{"formula": "CaHfSi2O7", "sg": "C2", "xc": "r2SCAN", "energy of formation [eV/atom]": -3.37}